DFT (r2SCAN) predicts that Si-for-Ir substitution at the CSL interface of IrAl(110) and WC-type TaN(0001) (Ta-terminated) (substitutional at the Ir site under greatest compression, 1.14 nm² per solute, 9:16 supercell matching, rotation 5.9°, in-plane strain in TaN of -0.4% and -4.2%) (remark: not checked against measurements; an idealized interface, with no sites tried inside the TaN) has an impurity segregation energy with respect to a substitutional lattice site in bulk IrAl (negative if bound) of 0.05 eV.
DFT-PBEsol predicts that Cu-for-Al substitution at the coincidence-site-lattice interface of IrAl(110) with O-terminated α-quartz SiO2(0001) (one solute atom per 1.27 nm², with SiO2 strained 1.4% and -0.6% to fit a 10:6 surface-cell match at 0° rotation) (remark: not checked against measurements; an idealized interface, with no sites tried inside the SiO2; the partner has distorted) has a min E_seg vs. substitutional solute in bulk IrAl (E_seg < 0: segregation favored) of 0.77 eV.
DFT (r2SCAN) predicts that substitutional Mo on the Ir site at the Σ3 (112)[1-10] symmetric tilt grain boundary of CsCl-type IrAl (Ir-site substitution at the loosest site, GB area per solute 0.88 nm²) (remark: not checked against measurements) has an impurity segregation energy with respect to a substitutional lattice site in bulk IrAl (negative if bound) of 0.15 eV.